{"formula": "bare CoSi2(111), ending in a Si-Co-Si trilayer", "case": "Ru atom (bonded to 4 O, and to Co of the surface) of intact adsorbed RuO4, coverage 0.91 per nm²", "xc": "RPBE ΔSCF on r2SCAN+rVV10 geometries", "remark": "not checked against measurements; partly dissociated, with a bond stretched by over 18%; may be in another magnetic state; at best metastable, as a reacted form is lower; a bond of the surface opens; less sure for a transition metal in a compound", "work-function-corrected Ru 3d5/2 binding energy shift vs. Ru with 4 bonded O neighbours in RuO4 vapour (Φ of the adsorbate-free surface added) [eV]": -9.81}
{"formula": "hydroxylated (0001) surface of α-Al2O3 with a bridging OH density of 15.3 nm⁻²", "case": "Ru atom (in a molecule with no bond to the surface; bonded to 10 C) of intact adsorbed RuCp2, coverage 0.73 per nm²", "xc": "PBEsol ΔSCF on r2SCAN+rVV10 geometries", "remark": "not checked against measurements; less sure for a transition metal in a compound", "core-level Ru 3d5/2 binding-energy shift (relative to Ru bonded to 10 C in gaseous RuCp2) [eV]": -0.87}
{"formula": "Ru(0001), with a quarter layer of O in hcp hollows (2×2)", "case": "Ru atom (in C6H8Ru; bonded to 4 C, and to O and 3 Ru of the surface) of reacted (benzene)(1,3-cyclohexadiene)ruthenium (split into C6H8Ru (on O and Ru) and C6H6 (with no bond to the surface)), coverage 0.99 per nm²", "xc": "RPBE ΔSCF on r2SCAN+rVV10 geometries", "remark": "not checked against measurements; other products may be lower; less sure for a transition metal in a compound", "core-level Ru 3d5/2 binding-energy shift (relative to Ru bonded to 10 C in gaseous Ru(C6H6)(chd), after adding the adsorbate-free surface's work function) [eV]": -0.62}
{"formula": "SiO2(101) (α-cristobalite, single SiOH: 4.9 nm⁻²)", "case": "Ru atom (in CHO2Ru; bonded to 2 O, and to 2 O of the surface) of the adsorbed product of the step O-Ru(C5H5)* + HCOOH → O-Ru(O2CH)* + CpH (earlier: RuCp2 binds at O-H and loses Cp as CpH), coverage 0.61 per nm²", "xc": "PBEsol ΔSCF on r2SCAN+rVV10 geometries", "remark": "not checked against measurements; the product may have lower forms; about the mean of a spin-split line; less sure for a transition metal in a compound", "core-level Ru 3d5/2 binding-energy shift (relative to Ru bonded to 10 C in gaseous RuCp2) [eV]": 1.55}
{"formula": "uncovered (111) face of rhodium", "case": "Ru atom (bonded to 6 C, and to 4 Rh of the surface) of intact adsorbed RuCp2, coverage 1.01 per nm²", "xc": "RPBE ΔSCF on r2SCAN+rVV10 geometries", "remark": "not checked against measurements; partly dissociated, with a bond stretched by over 18%; at best metastable, as a reacted form is lower; less sure for a transition metal in a compound", "core-level Ru 3d5/2 binding-energy shift (relative to Ru bonded to 10 C in gaseous RuCp2, after adding the adsorbate-free surface's work function) [eV]": -0.94}